We ran a learned potential, in random cells that it relaxed and DFT didn't on orthorhombic Cd4TeS3 (Pmn2_1) (pair: S Te) and found that its ordering energy by a learned potential, in cells that it relaxed and DFT didn't is 7 meV per atom.